## Si, native silicon interstitial, charge -1, spin 1/2, about C2v symmetry, nucleus: Si with 4 Si at 2.34 to 2.35 Å, 3.98 Å from the atom with the most spin, mean of 4 alike
DD-PBE0 on HSE06 geometries results
remark: probably depends on the cell's size; sensitive to the k-mesh; the isotropic part lacks core polarization
isotropic hyperfine interaction with the ²⁹Si nucleus: -38.1 MHz
²⁹Si anisotropic HFCC A_aniso (A∥ = A_iso + 2A_aniso): -0.44 MHz